At the DFT (PBE) level, ScPb2NbO6 [Amm2] (+2% biaxial strain in the (100) plane) shows a strain energy Es of 3.678 meV per atom and an average in-plane normal stress (+ tensile, − compressive) of 2.150 GPa. At the PET-OMat-S (machine-learned potential) level, tetragonal RuFe₂Pt [P4/mmm, #123] (ε_biax = +1% in the (001) plane, all other strains zero) shows a strain energy Es of 2.809 meV per atom and an average in-plane normal stress (+ tensile, − compressive) of 3.318 GPa. At the PET-MAD-S 1.6 (machine-learned potential) level, rhombohedral ordered CdS₀.₆Se₀.₄ [R3m, #160] (under biaxial strain of +2% in the (0001) plane) shows a strain energy Es of 5.954 meV per atom and an average in-plane normal stress (+ tensile, − compressive) of 1.762 GPa. At the PBE+D3 level, rhombohedral CdSnO₃ [R32, #155] (under biaxial strain of +1% in the (112̄0) plane) shows a strain energy Es of 1.537 meV per atom and an average in-plane normal stress (+ tensile, − compressive) of 1.776 GPa. At the PET-OMat-S (machine-learned potential) level, tetragonal HfNi₁₂Ga₃ [P4/mmm, #123] (under biaxial strain of -1% in the (001) plane) shows a strain energy Es of 1.557 meV per atom and an average in-plane normal stress (+ tensile, − compressive) of -2.178 GPa. At the PET-MAD-S 1.6 (machine-learned potential) level, Mg2ZnO3 [P-3m1] (+1% biaxial strain in the (11-20) plane) shows a strain energy Es of 2.169 meV per atom and an average in-plane normal stress (+ tensile, − compressive) of 3.564 GPa. According to EAM (force field), TaW5Mo2 [Pm] (+2% biaxial strain in the (010) plane, other dimensions held) has a strain energy Es of 24.89 meV per atom and an average in-plane normal stress (+ tensile, − compressive) of 11.84 GPa. At the optB88-vdW level, trigonal Ti₃GeO₈ [P3m1, #156] (ε_biax = +2% in the (112̄0) plane, all other strains zero) shows a strain energy Es of 11.42 meV per atom and an average in-plane normal stress (+ tensile, − compressive) of 3.732 GPa. According to DFT (PBEsol), Pb2SSe [P4/mmm] (-2% uniaxial strain along [001]) has a strain energy Es of 5.222 meV per atom and a σ (uniaxial, tension positive) of -3.158 GPa. According to SevenNet-0 (machine-learned potential), tetragonal PbTiO₃ (+0.75% axial strain in the [110] direction) has a strain energy Es of 0.378 meV per atom and a σ (uniaxial, tension positive) of 1.135 GPa. According to MACE-MPA-0 (machine-learned potential), tetragonal ordered Ta₀.₂₅Nb₀.₇₅Co₂ [P4̄m2, #115] (under biaxial strain of -3% in the (001) plane) has a strain energy Es of 22.03 meV per atom and an average in-plane normal stress (+ tensile, − compressive) of -9.599 GPa. At the MACE-MPA-0 (machine-learned potential) level, RuCoNiSi6 [P3m1] (-0.75% biaxial strain in the (0001) plane) shows a strain energy Es of 0.916 meV per atom and an average in-plane normal stress (+ tensile, − compressive) of -1.418 GPa. At the r2SCAN meta-GGA level, orthorhombic V₁₂AlSn₃ [Pmmm, #47] (under biaxial strain of +0.75% in the (100) plane) shows a strain energy Es of 0.867 meV per atom and an average in-plane normal stress (+ tensile, − compressive) of 1.377 GPa. According to PW91, cubic ordered K₀.₅Na₀.₅ZnF₃ [Fm3̄m, #225] (-1.5% axial strain in the [001] direction) has a strain energy Es of 0.960 meV per atom and a σ (uniaxial, tension positive) of -1.678 GPa. According to DFT (PBE), trigonal GeSi₂ [P3m1, #156] (-2% axial strain in the [0001] direction) has a strain energy Es of 4.474 meV per atom and a σ (uniaxial, tension positive) of -3.303 GPa. According to SevenNet-0 (machine-learned potential), Sr2HfTiO6 [Pmm2] (+2.4% biaxial strain in the (001) plane, other dimensions held) has a strain energy Es of 17.18 meV per atom and an average in-plane normal stress (+ tensile, − compressive) of 8.113 GPa.